KRhSe2 (P-3m1), (10-10) surface, 16.5 Å film
functional: DFT-LDA
electron affinity: 2.99 eV

SnSSe (F-43m), Cl_S defect, 1 of 16 replaced
functional: N12
remark: doubtful
substitution energy: -0.79 eV

A15 V3Pt (Pm-3n), Cr_Pt defect, 1 of 8 replaced
functional: r2SCAN meta-GGA
substitution energy: 1.27 eV

BaRu2Ge2 (Fddd), (010)-oriented surface, t_film = 10.5 Å
functional: r2SCAN meta-GGA
work function: 3.84 eV